First-principles data

Q: What does r2SCAN give for a random substitutional alloy of Gd₀.₇₅Er₀.₂₅VO₄ (No. 141)?
A: The mean sizes of spin moments in atomic spheres without the 4f moments of Er (Gd) is 6.87 μB.